Simulation summary

ScAu3 (space group P63/mmc), (0001) surface, 12.0 Å film by LDA → vacuum work function 4.77 eV
δ-WN (space group P-6m2), (11-20) surface, 7.2 Å film by PBE → vacuum work function 4.53 eV [measured: WN (phase not stated): work function = 5 eV (capacitor top electrode material)]